First-principles data

Within r²SCAN+rVV10, P63mc CdBr2(0001) [4H polytype] on Fd-3m Si(110), fit 3 is found to have a work of separation of 0.192 J/m², a shortest distance across of 3.69 Å and an interface dipole of -0.221 eV.